Calculations on interstitial H paired with interstitial O in Al (No. 225) (supercell: 108 sites, separation: 3.43 Å, shared host neighbors: none, Al neighbors: 4 for H, 4 for O) with r²SCAN (remark: not checked against measurements) yield a binding energy (positive for attraction) of 0.027 eV.